[LAK on r2SCAN geometries] a-InGaZnO₄, O atom (bonded to 1 In, 1 Ga and 1 Zn; to 1 In, 1 Ga and 2 Zn without the defect; 2.19 Å from the defect) at an O vacancy (charge +2; the missing O was bonded to 1 In, 1 Ga and 1 Zn; nearest metals Zn at 2.0 Å, Ga at 2.3 Å, In at 2.5 Å, Ga at 3.1 Å and Ga at 3.3 Å) (remark: such values missed their lab check; a learned potential made the glass): ¹⁷O NMR quadrupolar coupling parameter C_Q = 3.80 MHz